DFT results

one indium atom on an unsupported 1T-PtS2 monolayer with two sulfur vacancies, one on each side, at the closest possible distance, at the top of the penetration barrier by r²SCAN+rVV10 -> vertical distance from the sheet midplane 1.23 Å, Bader charge of In 0.96 e, Hirshfeld moment on In 0.01 μ_B, total magnetization 1 μ_B, shortest In–Pt interatomic distance 2.57 Å, energy required to deform the sheet 2.29 eV
bare TiN(100), reaction [C2H3O2]* + Zr(NMe2)4 → NMe2* + [C2H3O2]Zr(NMe2)3* (Zr(NMe2)4 = tetrakis(dimethylamido)zirconium) at a full inhibitor layer of acetic acid (bound by AcOH → C2H3O2* + ½ H2; 5.6 per nm²), 1.78 nm² cell by r²SCAN+rVV10 (remark: not checked against measurements) -> reaction energy before product desorption, relative to the separated reactants 0.32 eV